Computed values

Calculations on Sr on Hf's site next to a vacancy of O in HfZrO4 (Pc) (polar orthorhombic phase, Hf and Zr in alternate (001) planes, charge +1, spin 1/2, on the O site with 2 Hf and 1 Zr at a mean 2.11 Å, about C1 symmetry, nucleus: Sr with 7 O at 2.30 to 2.72 Å, part of the defect, 2.65 Å from the atom with the most spin) with DFT-HSE06 (remark: this charge is never the stable one; the isotropic part lacks core polarization) yield an isotropic ⁸⁷Sr hyperfine coupling a of -2.11 MHz and an axial ⁸⁷Sr hyperfine coupling b (A∥ = a + 2b) of -1.68 MHz.